beta-Si$_3$N$_4$, osmium substitutional on silicon, net spin moment: 0 μB for charge 0, 1 μB for charge -1 by HISS (remark: such values missed their lab check) → photon energy of vertical emission on electron capture at charge 0, if radiative 1.88 eV, Franck-Condon photoionization energy for electron release from charge -1 3.62 eV, E$_{em}$^vert (h⁺ capture, initial q = -1) 3.00 eV, vertical optical transition energy for hole ionization at q = 0 4.75 eV
monoclinic HfO$_2$, nitrogen substitutional on oxygen, O site in a shell of 3 Hf, mean radius 2.08 Å, charge states +6 and +5 with net moments of 1 μB and 0 μB respectively, the +5 state being metastable by DFT (r2SCAN) (remark: it has rearranged away from the named sites; an unsure charge correction; one charge would lose its carrier to a band; such energies were too low in their lab check) → photon energy of vertical emission on electron capture at charge +6, if radiative 3.17 eV
InGaZnO$_4$ (#10), tin–vacancy complex (Sn$_{\mathrm{Ga}}$–v$_{\mathrm{O}}$), with an ordered cation distribution, O site with local environment 2 Ga + 2 Zn, mean neighbour distance 1.99 Å, net spin moment 0 μB when the charge is +3 and 1 μB when it is +2, in a metastable geometry when it is +3 by HISS (remark: one charge is never the lowest (negative U); the pair isn't bound at some charges; such values missed their lab check) → photon energy of vertical emission on electron capture at charge +3, if radiative 0.80 eV, Franck-Condon photoionization energy for electron release from charge +2 3.92 eV, E$_{em}$^vert (h⁺ capture, initial q = +2) 0.13 eV, vertical optical transition energy for hole ionization at q = +3 3.25 eV
zinc-blende SiGe, tungsten interstitial, ordered compound, not a random alloy, M$_{tot}$(q = +1) = 1 μB, M$_{tot}$(q = 0) = 0 μB by hybrid DFT (HSE06) (remark: such energies were too low in their lab check) → photon energy of vertical emission on electron capture at charge +1, if radiative 0.70 eV, Franck-Condon photoionization energy for electron release from charge 0 0.88 eV, E$_{em}$^vert (h⁺ capture, initial q = 0) 0.21 eV, vertical optical transition energy for hole ionization at q = +1 0.39 eV
diamond cubic Si, zinc interstitial, net spin moment: 0 μB for charge +2, 1 μB for charge +1 by DFT (r2SCAN) (remark: such energies were too low in their lab check) → photon energy of vertical emission on electron capture at charge +2, if radiative 0.75 eV, Franck-Condon photoionization energy for electron release from charge +1 0.77 eV
diamond-cubic Ge, substitutional nitrogen impurity, M$_{tot}$ = 1 μ_B at q = 0, M$_{tot}$ = 0 μ_B at q = -1, metastable state at q = 0 by HISS (remark: such values missed their lab check) → photon energy of vertical emission on electron capture at charge 0, if radiative 0.17 eV, Franck-Condon photoionization energy for electron release from charge -1 0.89 eV, E$_{em}$^vert (h⁺ capture, initial q = -1) 0.18 eV, vertical optical transition energy for hole ionization at q = 0 0.90 eV
hexagonal GaN, boron–vacancy complex (B$_{\mathrm{Ga}}$–v$_{\mathrm{Ga}}$), M$_{tot}$ = 3 μ_B at q = 0, M$_{tot}$ = 2 μ_B at q = -1, metastable state at q = -1 by DFT (r2SCAN) (remark: the spin is unsure; such energies were too low in their lab check) → photon energy of vertical emission on electron capture at charge 0, if radiative 1.02 eV, Franck-Condon photoionization energy for electron release from charge -1 1.73 eV, E$_{em}$^vert (h⁺ capture, initial q = -1) 0.63 eV, vertical optical transition energy for hole ionization at q = 0 1.35 eV
C (#227), vacancy, M$_{tot}$ = 0 μ_B at q = 0, M$_{tot}$ = 1 μ_B at q = -1, metastable state at q = -1 by HISS (remark: the spin is unsure; may be a broken-symmetry spin state; such values missed their lab check) → photon energy of vertical emission on electron capture at charge 0, if radiative 2.86 eV, Franck-Condon photoionization energy for electron release from charge -1 3.12 eV, E$_{em}$^vert (h⁺ capture, initial q = -1) 2.90 eV, vertical optical transition energy for hole ionization at q = 0 3.16 eV
4H-SiC (#186), chromium substitutional on silicon, Si(k) site, total magnetization 2 μ_B (q = 0) and 3 μ_B (q = -1) by hybrid DFT (HSE06) (remark: such energies were too low in their lab check) → photon energy of vertical emission on electron capture at charge 0, if radiative 0.39 eV, Franck-Condon photoionization energy for electron release from charge -1 1.18 eV, E$_{em}$^vert (h⁺ capture, initial q = -1) 1.96 eV, vertical optical transition energy for hole ionization at q = 0 2.75 eV
wurtzite ZnO, missing oxygen atom, net spin moment: 1 μB for charge +1, 0 μB for charge 0 by DD-r²SCAN (remark: one charge is never the lowest (negative U); such values missed their lab check) → photon energy of vertical emission on electron capture at charge +1, if radiative 0.26 eV, Franck-Condon photoionization energy for electron release from charge 0 2.61 eV, E$_{em}$^vert (h⁺ capture, initial q = 0) 0.74 eV, vertical optical transition energy for hole ionization at q = +1 3.09 eV
beta-Ga$_2$O$_3$ (#12), nitrogen interstitial, M$_{tot}$ = 1 μ_B at q = +2, M$_{tot}$ = 2 μ_B at q = +1, metastable state at q = +2 by DD-r²SCAN (remark: such values missed their lab check) → photon energy of vertical emission on electron capture at charge +2, if radiative 1.78 eV, Franck-Condon photoionization energy for electron release from charge +1 5.41 eV
alpha-quartz SiO$_2$ (#154), yttrium substitutional on silicon, net spin moment: 1 μB for charge 0, 0 μB for charge -1 by DD-r²SCAN (remark: it has rearranged away from the named sites; such values missed their lab check) → photon energy of vertical emission on electron capture at charge 0, if radiative 4.07 eV, Franck-Condon photoionization energy for electron release from charge -1 8.83 eV, E$_{em}$^vert (h⁺ capture, initial q = -1) 1.75 eV, vertical optical transition energy for hole ionization at q = 0 6.51 eV
α-Al$_2$O$_3$ (#167), carbon interstitial, net spin moment: 0 μB for charge 0, 1 μB for charge -1 by hybrid DFT (HSE06) (remark: a lower electronic state was found; such energies were too low in their lab check) → photon energy of vertical emission on electron capture at charge 0, if radiative 1.49 eV, Franck-Condon photoionization energy for electron release from charge -1 5.01 eV, E$_{em}$^vert (h⁺ capture, initial q = -1) 3.11 eV, vertical optical transition energy for hole ionization at q = 0 6.62 eV
wurtzite AlN (P63mc), Zr on Al's site, net spin 0 μB at charge +1 and 1 μB at charge 0 by HISS (remark: such values missed their lab check) → photon energy of vertical emission on electron capture at charge +1, if radiative 0.72 eV, Franck-Condon photoionization energy for electron release from charge 0 2.44 eV, E$_{em}$^vert (h⁺ capture, initial q = 0) 4.18 eV, vertical optical transition energy for hole ionization at q = +1 5.90 eV